DFT results

formula, space group, system, method, minimum optical phonon frequency ω_min at the Γ point (imaginary modes negative) [cm⁻¹]
MgPb3SnS5, R3m, uniaxially strained by -3.6% along [0001], PET-OMAD-S (machine-learned potential), 35.97